Simulation summary

rock-salt SnSe in #225, -1.5% [001] uniaxial strain
functional: DFT (r2SCAN)
strain-induced change in total energy: 2.721 meV per atom
uniaxial normal stress (compression negative): -2.197 GPa

GeSi5N8 in #6, biaxial ε∥ = -2.4%, (001) plane
functional: GFN1-xTB (tight binding)
strain-induced change in total energy: 13.74 meV per atom
avg. in-plane stress (+ = tension): -8.069 GPa

InAlPAs in R3m, +1% biaxial strain in the (0001) plane
functional: PET-OMAD-S+D3(BJ) (machine-learned potential)
strain-induced change in total energy: 2.177 meV per atom
avg. in-plane stress (+ = tension): 1.413 GPa

InGaAlAs3 (indium gallium aluminum arsenide) in #156, (0001)-plane biaxial strain: -4.5%, cell clamped out of plane
functional: DFT (PBE)
strain-induced change in total energy: 52.70 meV per atom
avg. in-plane stress (+ = tension): -7.990 GPa

Ga3AlP3As in R3m, +3% biaxial strain in the (0001) plane, other dimensions held
functional: GFN1-xTB (tight binding)
strain-induced change in total energy: 18.99 meV per atom
avg. in-plane stress (+ = tension): 4.216 GPa

Hf2N2O in C2/c, -2% biaxial strain in the (001) plane
functional: SevenNet-0 (machine-learned potential)
strain-induced change in total energy: 11.19 meV per atom
avg. in-plane stress (+ = tension): -7.068 GPa

Ti3TaAl8 in Imm2, +2% biaxial strain in the (010) plane
functional: PET-OMat-S (machine-learned potential)
strain-induced change in total energy: 7.219 meV per atom
avg. in-plane stress (+ = tension): 3.522 GPa

NaAgO in F-43m, -2% biaxial strain in the (001) plane
functional: DFT (PBEsol)
strain-induced change in total energy: 6.007 meV per atom
avg. in-plane stress (+ = tension): -3.224 GPa

Fe3SnGe in R3m, -2.25% biaxial strain in the (0001) plane
functional: MACE-MPA-0 (machine-learned potential)
strain-induced change in total energy: 13.00 meV per atom
avg. in-plane stress (+ = tension): -6.636 GPa

TiNb2TaO8 (titanium niobium tantalum oxide) in #6, biaxial ε∥ = +1.2%, (010) plane
functional: SevenNet-0 (machine-learned potential)
strain-induced change in total energy: 3.082 meV per atom
avg. in-plane stress (+ = tension): 3.477 GPa

WReS2Se2 in Pm, +4.5% biaxial strain in the (001) plane, other dimensions held
functional: PBE+D3(BJ)
strain-induced change in total energy: 36.48 meV per atom
avg. in-plane stress (+ = tension): 6.704 GPa

C15 Laves phase BaPd2, biaxial ε∥ = +2.4%, (001) plane
functional: DFT (PBEsol)
strain-induced change in total energy: 6.543 meV per atom
avg. in-plane stress (+ = tension): 2.187 GPa